Calculated properties

Formula, System, Theory, Remark, Mean length of the stretching bonds [Å]
α-cristobalite SiO2(101) with 4.9 single silanols per nm², "band of the O-H stretch of OH bonded to Hf (the lower in wavenumber of 2 such; one mode per cell) at the reacting site after the step Hf-O-H* + Ti(OMe)4 → Hf-O-Ti(OMe)3* + MeOH (earlier: HfCl4 binds at O-H and loses Cl as HCl, then H2O replaces the grafted group's Cl with OH, releasing HCl (three times)), 1.6 nm² cell", rev-vdW-DF2, the product may have lower forms, 0.973